crystal & symmetry & case & theory & result \\
\hline
tetragonal HgBe$_{4}$Se$_{5}$ & P-4m2 & - & r²SCAN+rVV10 & enthalpy of formation -0.76 eV/atom \\
triclinic Li$_{3}$Nb$_{4}$O$_{12}$ & P1 & - & r2SCAN & density ρ 4.51 g/cm3; decomposition energy ΔE$_{d}$ (compound minus competing phases) 87 meV/atom; cohesive energy per atom 6.06 eV/atom \\
monoclinic Cs$_{5}$Ag$_{5}$ZnAs$_{4}$ & P2/m & - & HSE06 & calculated smallest direct band-gap energy E$_{g}$,dir 2.17 eV \\
orthorhombic CaPt$_{3}$O$_{6}$ & Cmmm & - & r2SCAN & net magnetic moment μ 0.00 μB per atom \\
triclinic K$_{8}$SrCaW$_{4}$ReO$_{20}$(AsO$_{4}$) & P1 & - & HSE06 & enthalpy of formation -2.19 eV/atom \\
monoclinic Co$_{4}$Sn$_{5}$ & C2/m & no spin & r2SCAN & enthalpy of formation 0.13 eV/atom \\
RhBi4 & Ia-3d & - & r²SCAN+rVV10 & compression modulus 46 GPa \\
rhombohedral FeInO$_{3}$ & R32 & - & r2SCAN & density ρ 6.37 g/cm3; decomposition energy ΔE$_{d}$ (compound minus competing phases) 77 meV/atom; cohesive energy per atom 4.81 eV/atom \\
tetragonal Ti$_{3}$Ru$_{2}$O$_{10}$ & P4$_{2}$/mnm & - & r²SCAN+U & density ρ 5.32 g/cm3 \\
triclinic Cu$_{3}$ZnFe$_{8}$O$_{16}$ & P1 & - & r²SCAN+U & shear modulus μ 61 GPa; Young's modulus E 165 GPa \\
tetragonal Mo$_{4}$Si & P-4m2 & - & r2SCAN & density ρ 9.21 g/cm3; decomposition energy ΔE$_{d}$ (compound minus competing phases) 34 meV/atom; cohesive energy per atom 5.67 eV/atom; total DOS at the Fermi energy 0.46 per eV per atom \\
U2ZnGa3 & P63/mmc & (20-21) surface & r2SCAN & surface energy σ 1.32 J m-2 \\